First-principles data

Compound; Case; Theory; Remark; Result
the aqueous cleavage of the P-O bond of PO(OH)2-OPO(OH)2 (a cluster model of phosphosilicate glass) by HF; 3 further explicit waters, etchant at 1 mol/L, associative path; ωB97M-V/SMD//B3LYP-D4; "this method missed its lab check; in ωB97M-V/SMD it lies below a neighboring minimum, so is no barrier from that side"; relative Gibbs energy of TS2 (hydrogen transfer, 25 °C, separated reactants as zero) 33.3 kJ mol⁻¹
breaking of the Si-C bond in a cluster model of SiC or SiCO, Si(CH2SiH3)2(OH)-CH2SiH3, through acid hydrolysis with H3O⁺ in water; dissociative route in 1 M etchant with 3 extra explicit solvent waters; LC-ωPBE-D3(BJ)/SMD//B3LYP-D4; "this method missed its lab check; in ωB97M-V/SMD it lies below a neighboring minimum, so is no barrier from that side; probably too high, as the hydronium must stay beside the bond"; "G_rel(TS2) at 25 °C (Si–C bond rupture and H transfer, separated reactants = 0) 139.6 kJ mol⁻¹; Gibbs free energy of TS3 (H transfer) relative to the separated reactants at 25 °C 123.9 kJ mol⁻¹"
OH⁻-induced Ge–Ge cleavage of Ge(GeH3)F2-GeH3 in water (cluster model for Ge); associative pathway, 3 additional explicit waters, etchant concentration 1 mol/L; r2SCAN-D4/SMD//B3LYP-D4; "this method missed its lab check; no saddle was found, so a constrained structure stands in for it"; ΔG(separated reactants → TS2) for Ge–Ge bond cleavage at 25 °C 53.8 kJ mol⁻¹
Ge-Si bond oxidation by H2O2(aq) (SiGe under native oxide, cluster model Ge(OSiH3)(SiH3)2-SiH3); 3 additional explicit water molecules, 1 M etchant, stepwise oxidation; ωB97M-V/SMD//B3LYP-D4; "this method missed its lab check; no saddle was found, so a constrained structure stands in for it"; Gibbs free energy change ΔG on going from the separated reactants to the second TS (Ge–Si scission) at 25 °C 75.0 kJ mol⁻¹
neutral aqueous hydrolysis of Ga(OH)2(H2O)–PH2 (a cluster mimicking GaP) at the Ga–P bond; no further explicit waters, etchant at 1 mol/L, hydrolysis; ωB97M-V/C-PCM//B3LYP-D4; "this method missed its lab check; in ωB97M-V/SMD it lies below a neighboring minimum, so is no barrier from that side; includes the metal's uptake of water; the metal may hold too few waters"; Gibbs free energy change ΔG on going from the separated reactants to the second TS (Ga–P scission) at 25 °C 9.0 kJ mol⁻¹
B(OH)2-OSi(OH)3 + H3O⁺ acid hydrolysis reaction in water (B-O cleavage, borosilicate glass cluster model); 1 further explicit water, etchant at 1 mol/L, associative path; LC-ωPBE-D3(BJ)/SMD//B3LYP-D4; "this method missed its lab check; in ωB97M-V/SMD it lies below a neighboring minimum, so is no barrier from that side; with so few waters the separated reactants lie too high, so the etchant seems too reactive"; relative Gibbs energy of TS2 (hydrogen transfer, 25 °C, separated reactants as zero) 66.8 kJ mol⁻¹
hydrolytic cleavage of the Si–H bond in SiH2F-H in liquid water; associative pathway in pure water, 3 extra explicit H2O; DLPNO-CCSD(T)/CBS//B3LYP-D4 plus ωB97M-V/SMD solvation; "this method missed its lab check; in ωB97M-V/SMD it lies below a neighboring minimum, so is no barrier from that side"; TS2 free energy vs. free reactants (2 H transfers, 25 °C) 75.0 kJ mol⁻¹
aqueous cleavage of the Si-O bond of Si(OSi(OH)3)(OH)2-OSi(OH)3 (a cluster model of SiO2) by HF2⁻; associative pathway, 3 additional explicit waters, etchant concentration 1 mol/L; LC-ωPBE-D3(BJ)/SMD//B3LYP-D4; "this method missed its lab check; in ωB97M-V/SMD it lies below a neighboring minimum, so is no barrier from that side"; relative Gibbs energy of TS2 (hydrogen transfer, 25 °C, separated reactants as zero) 24.8 kJ mol⁻¹
neutral aqueous hydrolysis of B(OH)2–OB(OH)2 (a cluster mimicking B2O3) at the B–O bond; associative pathway in pure water, 3 extra explicit H2O; DLPNO-CCSD(T)/CBS//B3LYP-D4 plus ωB97M-V/SMD solvation; "this method missed its lab check; in ωB97M-V/SMD it lies below a neighboring minimum, so is no barrier from that side"; "relative Gibbs energy of TS2 (hydrogen transfer, 25 °C, separated reactants as zero) 46.2 kJ mol⁻¹; Gibbs free energy of TS3 (H transfer) relative to the separated reactants at 25 °C 53.8 kJ mol⁻¹"
Si–Si bond cleavage in the SiGe cluster model Si(GeH3)(SiH3)(OH)-SiH3 by HF2⁻ in aqueous solution; associative pathway, 3 additional explicit waters, etchant concentration 1 mol/L; ωB97M-V/C-PCM//B3LYP-D4; "this method missed its lab check; no saddle was found, so a constrained structure stands in for it"; ΔG(separated reactants → TS2) for Si–Si bond cleavage at 25 °C 70.0 kJ mol⁻¹
aqueous cleavage of the Si-O bond of Si(OH)3-OAl(OH)3⁻ (a cluster model of a silicate of Al) by OH⁻; associative pathway, 3 additional explicit waters, etchant concentration 1 mol/L; ωB97M-V/SMD//B3LYP-D4; "this method missed its lab check; in ωB97M-V/SMD it lies below a neighboring minimum, so is no barrier from that side; continuum solvation is poor at so high a charge; includes the metal's uptake of water; the metal may hold too few waters; forms with a further bridge, which can be much lower, were left out"; "relative Gibbs energy of TS2 (hydrogen transfer, 25 °C, separated reactants as zero) 69.8 kJ mol⁻¹; relative Gibbs energy of TS3 (Si-O scission, 25 °C, separated reactants = 0) 74.1 kJ mol⁻¹"
Si-N bond breaking by H2O (H3PO4-assisted, aqueous, Si3N4 cluster model Si(NH2)3-NHSi(OH)3); associative pathway, 3 additional explicit waters, etchant concentration 1 mol/L; r2SCAN-D4/SMD//B3LYP-D4; "this method missed its lab check; in ωB97M-V/SMD it lies below a neighboring minimum, so is no barrier from that side"; "TS2 free energy vs. free reactants (2 H transfers, 25 °C) -51.0 kJ mol⁻¹; Gibbs energy of the seventh transition state relative to the separated reactants (H transfer, 25 °C) -86.9 kJ/mol"
the aqueous cleavage of the Si-Cl bond of Si(SiH3)3-Cl (a cluster model of silicon after a halogen's etch) by HF; 3 further explicit waters, etchant at 1 mol/L, associative path; ωB97M-V/C-PCM//B3LYP-D4; "this method missed its lab check; no saddle was found, so a constrained structure stands in for it"; Gibbs free energy change ΔG on going from the separated reactants to the second TS (Si–Cl scission) at 25 °C 64.0 kJ mol⁻¹
wet-etch step in which aqueous OH⁻ breaks the Si-Ge bond of the SiGe cluster model SiH2(GeH3)-GeH3; associative pathway, 3 additional explicit waters, etchant concentration 1 mol/L; LC-ωPBE-D3(BJ)/SMD//B3LYP-D4; "this method missed its lab check; no saddle was found, so a constrained structure stands in for it; in ωB97M-V/SMD it lies below a neighboring minimum, so is no barrier from that side"; Gibbs free energy change ΔG on going from the separated reactants to the second TS (Si–Ge scission) at 25 °C 50.3 kJ mol⁻¹
aqueous Si–Si hydrolysis of the silicon model cluster SiH(OH)2–SiH3; extra explicit H2O: 3, medium: pure water, mechanism: direct with no adduct; PBE0-D3(BJ)/SMD//B3LYP-D4; "this method missed its lab check; in ωB97M-V/SMD it lies below a neighboring minimum, so is no barrier from that side"; TS2 free energy vs. free reactants (2 H transfers, 25 °C) 57.5 kJ mol⁻¹
the aqueous cleavage of the Sc-N bond of Sc(OH)2(H2O)-NHSc(OH)2(H2O) (a cluster model of ScN) by HF with H3O⁺; 3 further explicit waters, etchant at 1 mol/L, its parts already together, a path on which the metal first binds the new group; r2SCAN-D4/SMD//B3LYP-D4; "this method missed its lab check; no saddle was found, so a constrained structure stands in for it; includes the metal's uptake of water; the metal may hold too few waters; forms with a further bridge, which can be much lower, were left out"; Gibbs free energy change ΔG on going from the separated reactants to the second TS (Sc–N scission) at 25 °C -109.6 kJ mol⁻¹